Calculated properties

- Cs₂K₃Cu₇P₄ in #164: r²SCAN density 3.93 g/cm³, energy above competing phases 18 meV/atom, cohesive energy 3.14 eV/atom
- NaAgTe in P63/mmc: r²SCAN density 5.42 g/cm³, energy above competing phases 31 meV/atom, cohesive energy 2.70 eV/atom